Calculated properties

## HfWO5 in #8, (100) biaxial strain, ε = +0.5%
DFT (PBEsol) results
remark: doubtful
hole conductivity effective mass (directional harmonic mean): 2.014 m_0

## CoRuCuAl in I-4m2
DFT (PBEsol) results
mean atomic volume: 12.2 Å³/atom